crystal  symmetry  case  functional  remark  result
CoGaHgRh  F-43m  -  SOGGA  -  net magnetization 0.1 μ_B/atom
As$_{32}$Cd$_{15}$Mn  I222  -  HSE  -  lattice parameter a 11.37 Å; lattice parameter b 11.40 Å; c 18.78 Å
C$_2$N$_2$Nb$_3$Ta  P-6m2  -  PET-OMat-S (machine-learned potential)  -  incompressibility 300 GPa
PtSe$_4$Ta$_2$Te$_2$  C2/m  -  r²SCAN+rVV10  -  cell volume per atom 24 Å^3/atom
Sr2Pd4GeAs3  P-4m2  neutral Pd vacancy (site 1 of 3), 30-atom cell  HSE  -  density of electronic states g(E) within roughly 0.4 eV on either side of the Fermi level 0.422 states/eV per atom
Ag$_2$Al$_{15}$NiTi$_3$  Cm  -  r²SCAN  -  E$_{form}$ -0.1 eV atom⁻¹
PtScZn  Cmcm  neutral Pt interstitial (Pt$_{\mathrm{i}}$), supercell size: 36 atoms  vdW-DF2  -  density of electronic states g(E) within roughly 0.4 eV on either side of the Fermi level 0.499 states/eV per atom
Cl$_3$MnTl(010) slab  Pnma  t$_{film}$ = 3.8 Å  HSE  -  average nearest-neighbor distance 2.491 Å; vertical distance between the film's topmost and bottommost nuclei 2.884 Å; minimum interatomic distance 2.336 Å
As$_2$BiSb$_3$Y$_6$  P-1  substitutional Sn on the Sb site (Sn$_{\mathrm{Sb}}$) (site 2 of 2), 1 out of 12  BEEF-vdW  -  density of electronic states g(E) within roughly 0.4 eV on either side of the Fermi level 0.205 states/eV per atom
FeIn$_2$Ni$_5$Pt$_8$  Fmmm  -  r²SCAN+rVV10  -  density of electronic states g(E) within roughly 0.4 eV on either side of the Fermi level 0.671 states/eV per atom; spin polarisation of the electronic states near the Fermi level -51.63 %; largest local magnetic moment (spin contribution) 3.482 Bohr magnetons
Cu5As2O10  P-1  neutral Cu-on-As antisite, 34-atom cell  GAM  doubtful: the moment doesn't fit the electron count, so bands are partly filled on this k-mesh  total spin moment m$_s$ of the cell 7.471 Bohr magnetons; largest local magnetic moment (spin contribution) 0.548 Bohr magnetons
AgAu$_2$InSb  P3m1  -  r²SCAN  -  cell volume per atom 23 Å^3/atom